Calculated properties

CuPt-ordered In₂PAs (space group R3m, rhombohedral), under biaxial strain of +3% in the (0001) plane
functional: DFT (PBE)
out-of-plane strain normal to (0001): -1.615 %

Ge₇SeTe₆ (space group R3, rhombohedral), under biaxial strain of -1.2% in the (0001) plane
functional: DFT (r2SCAN)
out-of-plane strain normal to (0001): 1.678 %